Simulation summary

- tellurium trioxide (R-3c, No. 167), -1.6% axial strain in the [0001] direction: GW (G₀W₀@HSE06) theoretical Eg^dir 4.061 eV
- GeSi5 (I-4m2, No. 119): HSE06 theoretical Eg^dir 1.208 eV